Computed values

When a (01-12)-oriented Sb3Se2 surface (R-3m) is calculated with r²SCAN+rVV10, the work function is 4.64 eV. We ran r²SCAN+U on VP2O7 (Fdd2) and found that its shear modulus is 40 GPa and its Young's modulus is 95 GPa.